DFT results

monoclinic Zn3(PO4)2·8H2O (C2/m, no. 12) by r2SCAN+SOC => valence spin splitting 0.00 meV, valence spin splitting coefficient α 0.00 eV Å, conduction spin splitting 0.00 meV, conduction spin splitting coefficient α 0.00 eV Å
cubic HgCs2SiCl6 (Fm-3m, no. 225) by r2SCAN+SOC => valence spin splitting 0.00 meV, valence spin splitting coefficient α 0.00 eV Å, conduction spin splitting 0.00 meV, conduction spin splitting coefficient α 0.00 eV Å
orthorhombic MgRbPO4 (Pna21, no. 33) by r2SCAN+SOC => valence spin splitting 0.00 meV, conduction spin splitting 0.00 meV
tetragonal Cs2ThP2O8 (I41/amd, no. 141) by r2SCAN+SOC => valence spin splitting 0.00 meV, valence spin splitting coefficient α 0.00 eV Å, conduction spin splitting 0.00 meV, conduction spin splitting coefficient α 0.00 eV Å
Sr2Cu2HfS5 (C2/m) by r2SCAN+SOC => valence spin splitting 0.00 meV, valence spin splitting coefficient α 0.00 eV Å, conduction spin splitting 0.00 meV, conduction spin splitting coefficient α 0.00 eV Å
cubic GaTl2LiF6 (Fm-3m, no. 225) by r2SCAN+SOC => valence spin splitting 0.00 meV, valence spin splitting coefficient α 0.00 eV Å, conduction spin splitting 0.00 meV, conduction spin splitting coefficient α 0.00 eV Å
hexagonal BBr3 (P63/m, no. 176) by r2SCAN+SOC => valence spin splitting 0.00 meV, valence spin splitting coefficient α 0.00 eV Å, conduction spin splitting 0.00 meV, conduction spin splitting coefficient α 0.00 eV Å
monoclinic C13H9BF2N2O (Cc, no. 9) by r2SCAN+SOC => valence spin splitting 0.00 meV, conduction spin splitting 0.00 meV
tetragonal RbAs4F13 (I-4, no. 82) by r2SCAN+SOC => valence spin splitting 0.00 meV, conduction spin splitting 0.00 meV
monoclinic C7H9NO (Pc, no. 7) by r2SCAN+SOC => valence spin splitting 0.00 meV, conduction spin splitting 0.00 meV
triclinic C16H20N2O2 (P1, no. 1) by r2SCAN+SOC => valence spin splitting 0.00 meV, conduction spin splitting 0.00 meV
monoclinic MgAsS2Br (C2/m, no. 12) by r2SCAN+SOC => valence spin splitting 0.00 meV, valence spin splitting coefficient α 0.00 eV Å, conduction spin splitting 0.00 meV, conduction spin splitting coefficient α 0.00 eV Å